Computed values

- Li$_{2}$CaUCl$_{8}$ (space group P$\bar{1}$): r2SCAN+U hole effective mass m$_{h}$* at 10° from [001] 26 m₀
- Y$_{6}$Te$_{2}$S (space group C2/m): r2SCAN+rVV10 cell volume per atom 27.2 Å3/atom